{"formula": "TiIrCoAl", "sg": "Pmmm", "xc": "LAK", "D(E) averaged from about 0.2 eV below to about 0.2 eV above EF [states/eV per atom]": 0.295, "Fermi-surface average of vF [10⁵ m/s]": 4.139, "spin polarisation near the Fermi level [%]": 93.15, "maximum spin magnetic moment on a single atom [μB]": 1.399}
{"formula": "Nb2W5", "sg": "C2/m", "case": "-1.5% biaxial strain in (010), no Poisson relaxation", "xc": "GGA-PBEsol", "D(E) averaged from about 0.2 eV below to about 0.2 eV above EF [states/eV per atom]": 0.417, "strain energy per atom [meV atom⁻¹]": 16.01, "mean in-plane stress σ∥ (positive = tensile) [GPa]": -10.50}
{"formula": "ZrSnTe4", "case": "2D sheet", "xc": "r²SCAN", "WF [eV]": 5.47}
{"formula": "SnFeGe", "sg": "Ima2", "case": "AFM, alternating (100) planes", "xc": "GGA-PBE", "remark": "doubtful", "D(E) averaged from about 0.4 eV below to about 0.4 eV above EF [states/eV per atom]": 0.971}